Computed values

free pair of neutral cobalt and copper atoms, projectile: Cu, target: Co at rest, energy: lab frame, scattering: classical, potential: repulsive part, state: lowest found by scalar-relativistic r2SCAN (remark: not checked against measurements) → nuclear stopping cross section (at 208 eV) 342 eV Å², nuclear stopping cross section (at 623 eV) 639 eV Å², nuclear stopping cross section (at 2078 eV) 1120 eV Å², nuclear stopping cross section (at 6235 eV) 1780 eV Å²
an isolated pair of neutral Br and Tl atoms, lowest electronic state found, classical scattering by the repulsive part of the potential, Br striking Tl at rest, by laboratory energy by scalar-relativistic r2SCAN (remark: not checked against measurements) → nuclear stopping cross section (at 139 eV) 293 eV Å², nuclear stopping cross section (at 417 eV) 568 eV Å², nuclear stopping cross section (at 1391 eV) 1080 eV Å², nuclear stopping cross section (at 4173 eV) 1780 eV Å²
an isolated pair of neutral C and Ta atoms, lowest electronic state found, classical scattering by the repulsive part of the potential, Ta striking C at rest, by laboratory energy by scalar-relativistic r2SCAN (remark: not checked against measurements) → nuclear stopping cross section (at 1607 eV) 480 eV Å², nuclear stopping cross section (at 4820 eV) 878 eV Å², nuclear stopping cross section (at 16065 eV) 1460 eV Å², nuclear stopping cross section (at 48196 eV) 2060 eV Å²
free pair of neutral gallium and arsenic atoms, projectile: As, target: Ga at rest, energy: lab frame, scattering: classical, potential: repulsive part, state: lowest found by scalar-relativistic r2SCAN (remark: not checked against measurements) → nuclear stopping cross section (at 207 eV) 381 eV Å², nuclear stopping cross section (at 622 eV) 727 eV Å², nuclear stopping cross section (at 2075 eV) 1370 eV Å², nuclear stopping cross section (at 6224 eV) 2110 eV Å²
free pair of neutral bromine and tungsten atoms, projectile: W, target: Br at rest, energy: lab frame, scattering: classical, potential: repulsive part, state: lowest found by scalar-relativistic r2SCAN (remark: not checked against measurements) → nuclear stopping cross section (at 330 eV) 685 eV Å², nuclear stopping cross section (at 990 eV) 1320 eV Å², nuclear stopping cross section (at 3301 eV) 2460 eV Å², nuclear stopping cross section (at 9902 eV) 4110 eV Å²
free pair of neutral nitrogen and silicon atoms, projectile: N, target: Si at rest, energy: lab frame, scattering: classical, potential: repulsive part, state: lowest found by scalar-relativistic r2SCAN (remark: not checked against measurements; the basis may hold a barely bound electron too tightly) → nuclear stopping cross section (at 4496 eV) 311 eV Å²
free pair of neutral calcium and ruthenium atoms, projectile: Ru, target: Ca at rest, energy: lab frame, scattering: classical, potential: repulsive part, state: lowest found by scalar-relativistic r2SCAN (remark: not checked against measurements) → nuclear stopping cross section (at 352 eV) 534 eV Å², nuclear stopping cross section (at 1057 eV) 1020 eV Å², nuclear stopping cross section (at 3522 eV) 1890 eV Å², nuclear stopping cross section (at 10565 eV) 2810 eV Å²
free pair of neutral silicon and krypton atoms, projectile: Kr, target: Si at rest, energy: lab frame, scattering: classical, potential: repulsive part, state: lowest found by scalar-relativistic r2SCAN (remark: not checked against measurements) → nuclear stopping cross section (at 398 eV) 584 eV Å², nuclear stopping cross section (at 1195 eV) 969 eV Å², nuclear stopping cross section (at 3984 eV) 1560 eV Å², nuclear stopping cross section (at 11951 eV) 2160 eV Å²
free pair of neutral tellurium and barium atoms, projectile: Ba, target: Te at rest, energy: lab frame, scattering: classical, potential: repulsive part, state: lowest found by scalar-relativistic r2SCAN (remark: not checked against measurements) → nuclear stopping cross section (at 208 eV) 676 eV Å², nuclear stopping cross section (at 623 eV) 1240 eV Å², nuclear stopping cross section (at 2076 eV) 2260 eV Å², nuclear stopping cross section (at 6229 eV) 3570 eV Å²
free pair of neutral rhodium and hafnium atoms, projectile: Hf, target: Rh at rest, energy: lab frame, scattering: classical, potential: repulsive part, state: lowest found by scalar-relativistic r2SCAN (remark: not checked against measurements) → nuclear stopping cross section (at 273 eV) 590 eV Å², nuclear stopping cross section (at 820 eV) 1210 eV Å², nuclear stopping cross section (at 2735 eV) 2420 eV Å², nuclear stopping cross section (at 8204 eV) 4120 eV Å²
free pair of neutral boron and lead atoms, projectile: B, target: Pb at rest, energy: lab frame, scattering: classical, potential: repulsive part, state: lowest found by scalar-relativistic r2SCAN (remark: not checked against measurements) → nuclear stopping cross section (at 105 eV) 28.6 eV Å², nuclear stopping cross section (at 316 eV) 49.3 eV Å², nuclear stopping cross section (at 1052 eV) 79.4 eV Å², nuclear stopping cross section (at 3157 eV) 107 eV Å²
an isolated pair of neutral Cr and Ni atoms, lowest electronic state found, classical scattering by the repulsive part of the potential, Ni striking Cr at rest, by laboratory energy by scalar-relativistic r2SCAN (remark: not checked against measurements) → nuclear stopping cross section (at 213 eV) 322 eV Å², nuclear stopping cross section (at 639 eV) 600 eV Å², nuclear stopping cross section (at 2129 eV) 1090 eV Å², nuclear stopping cross section (at 6386 eV) 1720 eV Å²
an isolated pair of neutral Be and Xe atoms, lowest electronic state found, classical scattering by the repulsive part of the potential, Be striking Xe at rest, by laboratory energy by scalar-relativistic r2SCAN (remark: not checked against measurements) → nuclear stopping cross section (at 107 eV) 37.4 eV Å², nuclear stopping cross section (at 321 eV) 57.1 eV Å², nuclear stopping cross section (at 1069 eV) 82.2 eV Å², nuclear stopping cross section (at 3206 eV) 99.9 eV Å²
free pair of neutral cadmium and iridium atoms, projectile: Ir, target: Cd at rest, energy: lab frame, scattering: classical, potential: repulsive part, state: lowest found by scalar-relativistic r2SCAN (remark: not checked against measurements) → nuclear stopping cross section (at 271 eV) 690 eV Å², nuclear stopping cross section (at 813 eV) 1350 eV Å², nuclear stopping cross section (at 2710 eV) 2620 eV Å², nuclear stopping cross section (at 8130 eV) 4460 eV Å²
free pair of neutral beryllium and potassium atoms, projectile: Be, target: K at rest, energy: lab frame, scattering: classical, potential: repulsive part, state: lowest found by scalar-relativistic r2SCAN (remark: not checked against measurements) → nuclear stopping cross section (at 123 eV) 75.0 eV Å², nuclear stopping cross section (at 369 eV) 103 eV Å², nuclear stopping cross section (at 1231 eV) 131 eV Å², nuclear stopping cross section (at 3692 eV) 138 eV Å²
free pair of neutral fluorine and platinum atoms, projectile: F, target: Pt at rest, energy: lab frame, scattering: classical, potential: repulsive part, state: lowest found by scalar-relativistic r2SCAN (remark: not checked against measurements) → nuclear stopping cross section (at 110 eV) 54.9 eV Å², nuclear stopping cross section (at 329 eV) 102 eV Å², nuclear stopping cross section (at 1097 eV) 180 eV Å², nuclear stopping cross section (at 3292 eV) 268 eV Å²